{"compound": "acetylacetone (enol) adsorbed on a free monolayer of MoS2", "system": "molecularly adsorbed at 0.72 per nm²", "method": "r²SCAN+rVV10", "minimum non-bonding separation of adsorbate H from surface S [Å]": 2.94, "largest Δd(O-H) on adsorption [Å]": -0.010}